First-principles data

Pd2Si (space group P-62m) by RPBE + defect scattering theory (remark: not checked against measurements; this defect holds the excess only below a site fraction of about 9e-04 at 400 °C; the crystal distorts easily, so it may depend on the cell; a host atom left its site as it relaxed; may depend on the cell's size; another form has nearly the same energy) => residual resistivity per at.% of excess Pd (dilute limit, with interstitial Pd as the compensating defect) 139 μΩ cm